Simulation summary

r2SCAN+rVV10 gives the band of the antisymmetric Si-H stretch of SiH2 bonded to Cl and Si (one mode per cell) at the reacting site after the step SiH2Cl2(g) → SiH2Cl* + Cl* (at the two atoms of one dimer (bare Si and bare Si)) on Si(001)-(2×1) surface terminated with hydrogen except at the reaction site (2.4 nm² cell) (remark: the product may have lower forms) a mean length of the bonds involved in the stretch of 1.483 Å and an interatomic force constant along the bond axis, from the Cartesian Hessian of 16.8 eV/Å².
r2SCAN+rVV10 predicts that the band of the N-H stretch of weakly hydrogen-bonded NH bonded to two Si (one mode per cell) at the reacting site after the step N-H* + SiMe3(NMe2) → N-SiMe3* + HNMe2 on α-cristobalite SiO₂(101) slab bearing 4.9 NH₂ per square nanometer of surface (1.6 nm² cell) (remark: one of several forms of this termination; the product may have lower forms) has a mean length of the bonds involved in the stretch of 1.022 Å, an interatomic force constant along the bond axis, from the Cartesian Hessian of 38.8 eV/Å² and a H···N hydrogen-bond length of 2.42 Å.